DFT results

formula; symmetry; functional; crystallographic density Dx [g/cm³]; energy relative to competing phases [meV atom⁻¹]; cohesive energy [eV per atom]; density of states at the Fermi level [per eV per atom]
B2FeOs4Sc2W; #127; r2SCAN; 13.84; 19; 7.01; 0.20